formula & symmetry & theory & 300 K resistivity of 8-nm-wide square nanowires calculated with the r²SCAN functional [μΩ cm] \\
\hline
hexagonal NbSi2 & - & r2SCAN & 34.0 \\
L12 TiRh3 & - & r2SCAN & 20.7 \\
Hf1 N1 Zr2 & Cmc21, #36 & r2SCAN & 49.4 \\
Y3Ge5 & Fdd2 & r2SCAN & 84.9 \\
N5 Zr6 & C2/m, #12 & r2SCAN & 53.8 \\
Cu1 Rh2 Zr1 & P4/mmm, #123 & r2SCAN & 24.4 \\
B2 Cr1 Ta2 & P4/mbm, #127 & r2SCAN & 45.3 \\